the reaction Ru(cod)(CO)3* → Ru(CO)3* + cod* on Ru(0001) (cod: 1,5-cyclooctadiene) was studied in optB88-vdW//rev-vdW-DF2 (remark: this method puts whole depositions too far uphill; a ligand is bound by another atom than usual), where its ΔE_rxn (species adsorbed separately) equals -0.08 eV.
the reaction cyclo[C(CH2CH3)(SiH3)CHCHCHCH]* → cyclo[C(CH2CH3)(SiH2)CHCHCHCH]* + H* on Ni/Si-terminated NiSi(010) (axes b < a < c) was studied in optB88-vdW//rev-vdW-DF2 (remark: not checked against measurements), where its ΔE_rxn (species adsorbed separately) equals -0.51 eV.
Within optB88-vdW//rev-vdW-DF2, the reaction Cu(hfac)* → Cu(CF3C(O)CC(CF3)O)* + H* on Cu(111) (hfac: hexafluoroacetylacetonate) (remark: this method puts whole depositions too far uphill) is found to have a ΔE_rxn (species adsorbed separately) of 0.89 eV.
the reaction TiCl2* + H* → TiCl* + HCl* on Al-terminated Al3Ti(110) was studied in optB88-vdW//rev-vdW-DF2 (remark: this method puts whole depositions too far uphill), where its ΔE_rxn (species adsorbed separately) equals 2.00 eV.
Within r²SCAN+rVV10//rev-vdW-DF2, the reaction Ni(Cp)* → Ni(cyclo[CCHCHCHCH])* + H* on Al/Ni-terminated NiAl(110) (remark: this method puts whole depositions too far uphill) is found to have a ΔE_rxn (species adsorbed separately) of 1.07 eV.
*CHOH → *HCO + *H over Mo(111) was studied in rev-vdW-DF2 (remark: not checked against measurements), where its ΔE_rxn (species adsorbed separately) equals -0.85 eV.
Within optB88-vdW//rev-vdW-DF2, the surface reaction CH2C(O)CHC(CH2)O* → CH2CCHC(CH2)O* + O* on the Si-terminated PtSi(011) surface (axes b < a < c) (remark: not checked against measurements; the surface itself rearranges) is found to have a ΔE_rxn (species adsorbed separately) of 0.33 eV.
the reaction Zn(C2H5)F* → Zn(C2H5)* + F* on Ir(111) was studied in RPBE//rev-vdW-DF2 (remark: this method puts whole depositions too far uphill), where its ΔE_rxn (species adsorbed separately) equals 0.05 eV.
Within r²SCAN+rVV10//rev-vdW-DF2, the reaction Ir(CH2CHCH2)(CH2CHCH)* → Ir(CH2CHCH2)* + CH2CHCH* on Si-terminated IrSi(011) (axes b < a < c) (remark: this method puts whole depositions too far uphill) is found to have a ΔE_rxn (species adsorbed separately) of -0.40 eV.
The reaction Si-O + H2O → Si-OH + H-O of one molecule with one Si-O bond in glassy La2Si2O7 (for cleavage of one 1.62 Å bond chosen for its low final-state energy, with attack on Si bound to 4 O and the leaving O bridging 1 Si and 2 La at 100° and 145° to the cleaved bond) was studied in r²SCAN on r²SCAN+rVV10 geometries (remark: the same calculation in r2SCAN+rVV10 missed its lab check on reaction energies; a learned potential made the glass; other bonds change too; the search is unsure in glasses with a metal), where its Δ_rE relative to the infinitely separated molecule and glass, negative if exoergic equals -1.13 eV.
Within rev-vdW-DF2, *AlH(CH3)2Cl + *ScCl2 → *Al(CH3)2Cl + *ScHCl2 on the mixed Al/Sc-terminated Al3Sc(111) surface (remark: this method puts whole depositions too far uphill) is found to have a ΔE_rxn (species adsorbed separately) of -0.13 eV.
The reaction [C4H7O2]* + Mo(CO)6 → [C4H7O2]Mo(CO)5* + CO at a full inhibitor layer of butanoic acid (bound by nPrCOOH + OH* → C4H7O2* + H2O; 3.4 per nm²) on a-SiO2 (4.1 OH/nm²) (surface cell area 1.45 nm²) was studied in optB88-vdW//r²SCAN+rVV10 (remark: not checked against measurements; one patch of a glass that a learned potential made; the slab has a lower form), where its ΔE_rxn (separated reactants → adsorbed products) equals 0.06 eV.
the dissociation of SiI3N(C(CH3)(NCH(CH3)2))(CH(CH3)2)* into SiI2N(C(CH3)(NCH(CH3)2))(CH(CH3)2)* and I* on Co/Si-terminated CoSi(100) was studied in RPBE//rev-vdW-DF2 (remark: not checked against measurements; an adsorbate has partly split; a lower, chelated state may have been missed), where its ΔE_rxn (species adsorbed separately) equals -0.58 eV.
Within optB88-vdW//r²SCAN+rVV10, the reaction MoCl4* + H2 → MoHCl3* + HCl on TiN(111), with a full layer of O in the places of the next N, and H on one O in three, carrying the product of O-H* + MoCl5 → O-MoCl4* + HCl (surface cell area 0.93 nm²) (remark: not checked against measurements; the precursor's own reaction is doubtful) is found to have a reaction energy to the fully separated products, referenced to the separated reactants of 1.16 eV.
The reaction MoOF4 → MoOF3* + F* (opening one of the surface's Si-N bonds) on amorphous Si3N4 with 4.3 NH2 and 4.3 NH per nm² (1.16 nm² cell) was studied in HSE06-D3(BJ)//r²SCAN+rVV10 (remark: not checked against measurements; its edge-sharing tetrahedra may be unusually reactive; one patch of a glass that a learned potential made; the slab has a lower form), where its ΔE_rxn (separated reactants → adsorbed products) equals -1.70 eV.
the reaction NbCl5* + Si* → NbCl4* + SiCl* on Si-terminated NbSi2(10-12) was studied in rev-vdW-DF2 (remark: this method puts whole depositions too far uphill), where its ΔE_rxn (species adsorbed separately) equals -0.55 eV.
Within HSE06-D3(BJ)//r²SCAN+rVV10, the etch step *Mg + *OH + HCl(g) → *Mg-Cl + H2O(g) (HCl turning OH into H2O; once the site has reacted with 1 HCl) on bare (100)-oriented MgO substrate (cell area 1.41 nm²) (remark: not checked against measurements; the product is barely a minimum) is found to have an E(adsorbed products) − E(separated reactants) of 0.25 eV and an energy required to desorb the volatile reaction product of 0.17 eV.
*CH3CH(CH3)OH → *CH3C(CH3)OH + *H over W(110) was studied in r²SCAN+rVV10//rev-vdW-DF2 (remark: not checked against measurements), where its ΔE_rxn (species adsorbed separately) equals -0.45 eV.
The reaction Zr(NMe2)4 → Zr(NMe2)3* + NMe2* (Zr(NMe2)4 = tetrakis(dimethylamido)zirconium) at a full inhibitor layer of acetic acid (bound by AcOH + OH* → C2H3O2* + H2O; 4.5 per nm²), less one molecule per cell, on hydroxylated monoclinic ZrO2(-111) with 4.5 bridging OH nm⁻² (surface cell area 1.33 nm²) was studied in HSE06-D3(BJ)//r²SCAN+rVV10 (remark: not checked against measurements; in the adsorbed product the ligand only bridges to the surface), where its ΔE_rxn (separated reactants → adsorbed products) equals -0.27 eV.
the reaction of adsorbed TaCl with adsorbed H to give adsorbed Ta and adsorbed HCl on the Si-terminated (10-12) surface of TaSi2 was studied in rev-vdW-DF2 (remark: this method puts whole depositions too far uphill), where its ΔE_rxn (species adsorbed separately) equals 2.71 eV.
Within RPBE//rev-vdW-DF2, the reaction SiHF2* → SiF2* + H* on Si-terminated MnP-type RhSi(011) (axes b < a < c) (remark: not checked against measurements) is found to have a ΔE_rxn (species adsorbed separately) of -0.22 eV.
Within RPBE//rev-vdW-DF2, the reaction SiCl4* → SiCl3* + Cl* on Si-terminated HfSi(210) (axes b < c < a) (remark: not checked against measurements) is found to have a ΔE_rxn (species adsorbed separately) of -1.84 eV.
The reaction Si-F + HCl → Si-Cl + HF of one molecule with one Si-F bond in 7 at.% F-doped silica glass (SiOF) modeled as Si36F8O68 (local geometry of one 1.58 Å bond selected for an energetically low transition state: target Si 1.58 Å from its F and 1.61, 1.61 and 1.61 Å from its three O, outgoing F linked to 1 Si) was studied in r²SCAN on r²SCAN+rVV10 geometries (remark: the same calculation in r2SCAN+rVV10 missed its lab check on reaction energies; the glass is a bond-switching model), where its final-state energy relative to the free reactant molecule and pristine glass (by-product in the gas phase, negative if exoergic) equals 0.57 eV.
Within optB88-vdW//r²SCAN+rVV10, the reaction HfCl4 → HfCl3* + Cl* at a full inhibitor layer of 3-hexyne (bound by hexyne → C6H9* + ½ H2; 3.4 per nm²), less one molecule per cell, on Co(0001) (clean surface) (surface cell area 1.47 nm²) (remark: not checked against measurements) is found to have a ΔE_rxn (separated reactants → adsorbed products) of -0.72 eV.
Within optB88-vdW//rev-vdW-DF2, the reaction CHNH2* → CHNH* + H* on Al-terminated θ-CuAl2(001) (remark: not checked against measurements) is found to have a ΔE_rxn (species adsorbed separately) of 0.32 eV.
Within optB88-vdW//rev-vdW-DF2, *SiF3 → *SiF2 + *F over Rh(111) (remark: not checked against measurements) is found to have a ΔE_rxn (species adsorbed separately) of 1.07 eV.
Within optB88-vdW//rev-vdW-DF2, the reaction Ta((CH3)3CN)(CH3NCH2)(N(CH3)2)2* → Ta((CH3)3CN)(N(CH3)2)2* + CH3NCH2* on N-terminated ε-TaN(10-11) (remark: this method puts whole depositions too far uphill) is found to have a ΔE_rxn (species adsorbed separately) of -2.13 eV.
the reaction Mo(Cp)* + H* → Mo* + CpH* on Si-terminated tetragonal MoSi2(112) was studied in RPBE//rev-vdW-DF2 (remark: this method puts whole depositions too far uphill), where its ΔE_rxn (species adsorbed separately) equals 2.06 eV.
the reaction SiH3N(CH3)2* → N(CH3)2* + SiH3* on Si-terminated CoSi2(111) was studied in RPBE//rev-vdW-DF2 (remark: not checked against measurements), where its ΔE_rxn (species adsorbed separately) equals -0.52 eV.
The reaction C4H10O3P* + H2 → BuPO3H2 + H* at a full inhibitor layer of butylphosphonic acid (bound by BuPO3H2 + OH* → PC4H10O3* + H2O; 5.4 per nm²) on a-Al2O3 (7.2 OH/nm²) (surface cell area 1.11 nm²) was studied in rev-vdW-DF2//r²SCAN+rVV10 (remark: r2SCAN+rVV10 missed its lab check on layers' densities and losses; one patch of a glass that a learned potential made; the reference surface relaxed to a lower form; the slab has a lower form), where its ΔE_rxn (separated reactants → adsorbed products) equals 1.51 eV.
Within r²SCAN+rVV10, the reaction O-H* + Hf(NMe2)4 → O-Hf(NMe2)3* + HNMe2 (first ligand exchange) on 4H-SiC(0001), with one OH on each top Si atom (0.98 nm² cell) (remark: not checked against measurements; on the hexagonally stacked one of this polytype's two terraces; other bonds change too) is found to have a reaction energy with both reactants and products at infinite separation of -2.41 eV and a reaction energy to the adsorbed product state, referenced to the separated reactants, before desorption of -1.95 eV.
Within rev-vdW-DF2//r²SCAN+rVV10, the reaction [I]* + HfCp(NMe2)3 → NMe2* + [I]Hf(C5H5)(NMe2)2 (HfCp(NMe2)3 = (cyclopentadienyl)tris(dimethylamido)hafnium) at a full inhibitor layer of iodoethane (bound by EtI → C2H5* + I*; 1.7 per nm²) on a-HfO2 (6.7 OH/nm²) (surface cell area 1.19 nm²) (remark: not checked against measurements; one patch of a glass that a learned potential made; other bonds change too) is found to have a reaction energy to the fully separated products, referenced to the separated reactants of -0.85 eV.